crystal & symmetry & system & method & remark & substitution energy [eV] \\
\hline
TaNbMo$_2$Co$_8$ & #156 & $\mathrm{Cr_{Mo}}$ defect (next to 12 Co, 3 Mo and 1 Ta), 1 in 6 & MACE-MPA-0 (machine-learned potential) & - & 0.32 \\
aluminum carbide & #12 & $\mathrm{Zn_{Al}}$ defect (site 1 of 2), under +1.2% of biaxial strain in the (11-20) plane, 1 in 16 & r2SCAN & doubtful: it includes the strain energy of another functional's geometry & 2.80 \\
chalcopyrite CaGeN$_2$ & - & $\mathrm{Sb_{Ge}}$ defect, 1 in 8 & PBE+D3(BJ) & doubtful: it includes the strain energy of another functional's geometry & 2.75 \\
InAlN$_2$ & #156 & $\mathrm{Si_{Al}}$ defect, 1 in 9 & LDA & - & 1.55 \\